rev-vdW-DF2//r²SCAN+rVV10 gives the reaction Ga(OCH3)2* + F* + CH3OH(g) → Ga(OCH3)3* + HF(g) at a top Ga atom (originally bonded to 3 F and 2 O) on fluorinated β-Ga2O3(010), with 11.6 F per nm² (1.37 nm² cell) (remark: not checked against measurements; a state may be metastable; the surface is metastable, as it has a lower form) a reaction energy of the ligand's uptake of 0.10 eV. rev-vdW-DF2//r²SCAN+rVV10 predicts that the reaction Hf* + F* + CH4(g) → Hf(CH3)* + HF(g) at a top Hf atom (originally bonded to 6 F) on HfF₄ surface with (100) orientation (1.52 nm² cell) (remark: not checked against measurements) has a reaction energy of the ligand's uptake of 2.30 eV. rev-vdW-DF2//r²SCAN+rVV10 gives the reaction Hf* + Hacac(g) → Hf(acac)* + H* (on O) at a top Hf atom (originally bonded to 5 O) on bare amorphous HfO2 (1.19 nm² cell) (remark: not checked against measurements; one patch of a glass that a learned potential made) a reaction energy of the ligand's uptake of -2.75 eV. HSE06-D3(BJ)//r²SCAN+rVV10 gives the reaction Ga(NMe2)* + F* + HNMe2(g) → Ga(NMe2)2* + HF(g) at a top Ga atom (originally bonded to 5 F) on GaF₃(011̄2) at its fivefold site (2.01 nm² cell) (remark: not checked against measurements; a state may be metastable; a structure isn't fully relaxed; its electronic state is in doubt) a reaction energy of the ligand's uptake of -0.76 eV. RPBE//r²SCAN+rVV10 predicts that the reaction AlH* + F* + H2(g) → AlH2* + HF(g) at a top Al atom (originally bonded to 2 O and 2 F) on amorphous Al₂O₃ surface with an F coverage of 7.2 nm⁻² (1.11 nm² cell) (remark: not checked against measurements; a state may be metastable; one patch of a glass that a learned potential made; the surface is metastable, as it has a lower form) has a reaction energy of the ligand's uptake of 1.79 eV. RPBE//r²SCAN+rVV10 gives the reaction Ti(acac)2* + F* + Hacac(g) → Ti(acac)3* + HF(g) at a top Ti atom (originally bonded to 4 O and 2 F) on fluorinated anatase TiO₂(101) (10.3 F nm⁻²) (1.16 nm² cell) (remark: not checked against measurements; a state may be metastable; crowded by its periodic images) a reaction energy of the ligand's uptake of 1.86 eV. r²SCAN+rVV10 gives the reaction Zr(py)* + pyridine(g) → Zr(py)2* (py = pyridine) at a top Zr atom (originally bonded to already come out onto the surface, 6.4 Å from its site, and has 6 F) on fluorinated monoclinic ZrO2(-111), with 18.0 F per nm² (in a rebuilt form of the surface, 1.33 nm² cell) (remark: not checked against measurements; crowded by its periodic images; includes a rearrangement of the surface; the surface has many rebuilt forms, and lower ones may exist; the surface is metastable, as it has a lower form) a reaction energy of the ligand's uptake of -1.82 eV. HSE06-D3(BJ)//r²SCAN+rVV10 predicts that the reaction Zr(acac)3* + F* + Sn(acac)2(g) → Zr(acac)4* + SnF(acac)(g) at a top Zr atom (originally bonded to 6 F) on β-ZrF₄(1̄11) surface (1.80 nm² cell) (remark: not checked against measurements; a state may be metastable) has a reaction energy of the ligand's uptake of 0.32 eV. rev-vdW-DF2//r²SCAN+rVV10 gives the reaction Zr* + CF3COOH(g) → Zr(CF3COO)* + H* (on O) at a top Zr atom (originally bonded to 6 O) on clean (1̄11)-oriented slab of monoclinic ZrO₂ (1.33 nm² cell) (remark: not checked against measurements) a reaction energy of the ligand's uptake of -2.54 eV. RPBE//r²SCAN+rVV10 gives the reaction Al(hfac)* + F* + Hhfac(g) → Al(hfac)2* + HF(g) at a top Al atom (originally bonded to 5 F) on α-AlF₃ (112̄0) (1.39 nm² cell) (remark: not checked against measurements; a state may be metastable) a reaction energy of the ligand's uptake of 1.01 eV. RPBE//r²SCAN+rVV10 gives the reaction ZnCl2* + CH3CN(g) → ZnCl2(CH3CN)* at a top Zn atom (originally bonded to 3 O) on bare wz-ZnO(101̄0) (1.34 nm² cell) (remark: not checked against measurements; a state may be metastable) a reaction energy of the ligand's uptake of -0.41 eV. RPBE//r²SCAN+rVV10 gives the reaction Ir(hfac)2* + Hhfac(g) → Ir(hfac)3* + 0.5 H2(g) at the added Ir atom (originally bonded to 3 Ir) on adatom on Ir(111) (1.59 nm² cell) (remark: not checked against measurements) a reaction energy of the ligand's uptake of 1.21 eV.